We ran PBEsol on neutral As_i in scandium arsenide ScAs [P63/mmc] (calculated in a cell of 32 atoms) and found that its density of states within about 0.4 eV of the Fermi level is 0.247 states/eV per atom.

We ran AM05 on neutral V_Mg (9-fold site) in intermetallic SrMg5Zn2 [Immm] (calculated in a cell of 24 atoms) and found that its density of states within about 0.4 eV of the Fermi level is 0.493 states/eV per atom.

We ran r²SCAN on Sn substituting for Bi in Cu3BiSe4 [I-42m] (1 in 4) and found that its density of states within about 0.4 eV of the Fermi level is 0.533 states/eV per atom.

We ran PBEsol on neutral N_C in Mg2Zr4CN [P-3m1] (calculated in a cell of 32 atoms) and found that its density of states within about 0.4 eV of the Fermi level is 0.672 states/eV per atom.

When Ga_Sn in intermetallic TaSn2 [I4/mcm] (site fraction 1/16) is calculated with HSE06, the density of states within about 0.4 eV of the Fermi level is 0.394 states/eV per atom.

We ran PBEsol on A15 V3Sn [Pm-3n] and found that its density of states within about 0.4 eV of the Fermi level is 1.378 states/eV per atom.

We ran rev-vdW-DF2 on Pt_Au in intermetallic Pd5Au2Cu [I4/mmm] (12.5% Pt-doped) and found that its density of states within about 0.4 eV of the Fermi level is 1.164 states/eV per atom.

We ran HSE06 on intermetallic SrMgTiPt2 [I-4m2] and found that its density of states within about 0.4 eV of the Fermi level is 0.613 states/eV per atom.

We ran vdW-DF-C09 on a neutral O interstitial in Fe2Co2PtNi3 [Pmm2] (32-atom cell) and found that its density of states within about 0.4 eV of the Fermi level is 0.905 states/eV per atom, its spin polarisation near the Fermi level is -44.20 %, its net spin moment of the cell is 44.82 μB and its largest spin moment on one atom is 2.837 μB.

We ran PBEsol on the molybdenum vanadium oxide Mo2VO6 [P42/mnm] and found that its density of states within about 0.4 eV of the Fermi level is 0.487 states/eV per atom, its spin polarisation near the Fermi level is 27.16 % and its largest spin moment on one atom is 0.712 μB.

We ran r²SCAN on Mn_Zr (site 1 of 3) in intermetallic HfZr2Co3 [P-3m1] (site fraction 1/12) and found that its density of states within about 0.4 eV of the Fermi level is 0.492 states/eV per atom, its spin polarisation near the Fermi level is 58.22 %, its net spin moment of the cell is 20.58 μB and its largest spin moment on one atom is 3.906 μB.

When N substituting for C (site 2 of 6) in Ti2Ta2AlC3 [P3m1] (16.7% N) is calculated with r²SCAN-L, the density of states within about 0.4 eV of the Fermi level is 0.327 states/eV per atom.